the gas-phase dissociation InEt3 → InEt2 + C2H5 was studied in PBE0-D3(BJ)//ωB97X-D3(BJ) (remark: not checked against measurements), where its bond dissociation energy at 0 K equals 2.30 eV.
Within CCSD(T)//ωB97X-D3(BJ), the gas-phase dissociation WO2(NH2)2 → WO2(NH2) + NH2 (remark: not checked against measurements) is found to have a bond dissociation energy at 0 K of 4.27 eV.
the gas-phase dissociation OsMe3 → OsMe2 + CH3 was studied in PBE0-D3(BJ)//ωB97X-D3(BJ) (remark: not checked against measurements), where its bond dissociation energy at 0 K equals 2.69 eV.
the dissociation of gaseous B<sub>2</sub>Cl<sub>4</sub> into two BCl<sub>2</sub> fragments (parent molecule: diboron tetrachloride) was studied in r2SCAN-D4//ωB97X-D3(BJ) (remark: not checked against measurements), where its bond dissociation energy at 0 K equals 3.94 eV.
the gas-phase dissociation YEtCl2 → YEtCl + Cl was studied in CCSD(T)//ωB97X-D3(BJ) (remark: not checked against measurements), where its bond dissociation energy at 0 K equals 5.54 eV.
the gas-phase dissociation RhCp(PH3) → Rh(PH3) + Cp was studied in r2SCAN-D4//ωB97X-D3(BJ) (remark: not checked against measurements; a ground state's spin is unsure), where its bond dissociation energy at 0 K equals 3.03 eV.
Within PBE0-D3(BJ)//ωB97X-D3(BJ), the gas-phase dissociation LaCl3(NHMe2) → LaCl3 + HNMe2 (remark: not checked against measurements) is found to have a bond dissociation energy at 0 K of 1.42 eV.
the gas-phase dissociation AlCl(SMe) → AlCl + SMe was studied in B2GP-PLYP-D3(BJ)//ωB97X-D3(BJ) (remark: not checked against measurements), where its bond dissociation energy at 0 K equals 1.80 eV.
the CH<sub>3</sub>CFCH<sub>3</sub> + F channel of gas-phase CH<sub>3</sub>CF<sub>2</sub>CH<sub>3</sub> dissociation (parent molecule: 2,2-difluoropropane) was studied in r2SCAN-D4//ωB97X-D3(BJ) (remark: not checked against measurements), where its bond dissociation energy at 0 K equals 5.03 eV.
Within B2GP-PLYP-D3(BJ)//ωB97X-D3(BJ), the gas-phase dissociation GeCl2(NHMe2) → GeCl2 + HNMe2 (remark: not checked against measurements) is found to have a bond dissociation energy at 0 K of 1.21 eV.
Within B2GP-PLYP-D3(BJ)//ωB97X-D3(BJ), the gas-phase dissociation BCl(OEt) → B(OEt) + Cl (remark: not checked against measurements) is found to have a bond dissociation energy at 0 K of 3.18 eV.
the reaction InF<sub>3</sub>(CO)(g) → InF<sub>3</sub>(g) + CO(g) was studied in CCSD(T)//ωB97X-D3(BJ) (remark: not checked against measurements), where its bond dissociation energy at 0 K equals 0.49 eV.
Within r2SCAN-D4//ωB97X-D3(BJ), the gas-phase dissociation GaCl2(OMe) → GaCl2 + OCH3 (remark: not checked against measurements) is found to have a bond dissociation energy at 0 K of 3.40 eV.
the gas-phase dissociation (CF3)2C=CH2 → (CF3)2CCH + H (parent molecule: hexafluoroisobutene) was studied in CCSD(T)//ωB97X-D3(BJ) (remark: not checked against measurements), where its bond dissociation energy at 0 K equals 4.86 eV.
Within CCSD(T)//ωB97X-D3(BJ), cleavage of the RuF2–OH bond in gas-phase RuF2(OH) (remark: not checked against measurements) is found to have a bond dissociation energy at 0 K of 2.40 eV.
Within PBE0-D3(BJ)//ωB97X-D3(BJ), the SiBr<sub>2</sub> + H channel of gas-phase SiHBr<sub>2</sub> dissociation (remark: not checked against measurements) is found to have a bond dissociation energy at 0 K of 2.08 eV.